Computed values

Compound & Symmetry & Functional & Remark & Hole mass (harmonic mean over directions) [m_e] \\
\hline
Cs2CuScCl6 & P-3m1 & GGA-PBEsol & doubtful & 6.121 \\